DFT results

Within PBEsol on r2SCAN+rVV10 geometries, a free-standing HfO2 slab (parent phase: polar orthorhombic Pca21, orientation: (101), cation layers: 12) (P ∥ c, 1×2 cell, 1 O²⁻ moved (P− face → P+ face) per 73 Å²) (remark: not checked against measurements; the bare film is only metastable) is found to have a formation energy per surface charge pair, referenced to the bare film (negative values are favorable) of -2.966 eV.
Within HSE06 on r2SCAN+rVV10 geometries, a free-standing ZrO2 slab (parent phase: polar orthorhombic Pca21, orientation: (010), cation layers: 6) (polar c axis, 2 O replaced with F (2 F per O) on each face of a 27 Å² surface cell) (remark: not checked against measurements; the bare film is only metastable; it may have no barrier to the lower form; only metastable) is found to have a ΔE_rxn per O exchanged for 2 F (clean-slab reference, HF consumed, H2O formed, negative if favored) of -2.297 eV and an ionisation energy minus that of the adsorbate-free film (taken from the bulk valence band edge, mean of both sides) of 1.28 eV.
Within LDA on r2SCAN+rVV10 geometries, a free-standing Hf0.5Zr0.5O2 slab (parent phase: polar orthorhombic Pca21, orientation: (100), cation layers: 6) (spontaneous polarization along c, Hf/Zr/Hf/Zr plane sequence, top and bottom surfaces each with 2 HCl added per 26 Å²) (remark: not checked against measurements; the bare film is only metastable) is found to have an average adsorption energy E_ads per HCl molecule, referenced to the clean slab (negative if favourable) of -1.755 eV.